ordered Sn0.5Ge0.25Si0.25 (space group P3m1) was studied in PBE, where its E_f equals 0.15 eV per atom.
Within r2SCAN, InGaTe3 (space group R32) is found to have an E_f of -0.24 eV per atom.
Ba5Ni2V3O14 (space group P-3m1) was studied in PBE+U, where its E_f equals -2.69 eV per atom.
Si2GeO6 (space group C2) was studied in PBE, where its E_f equals -2.37 eV per atom.